Co2HfGa (P4/mmm), +3% biaxial strain in the (001) plane by r2SCAN+SOC → calculated band gap 0.00 eV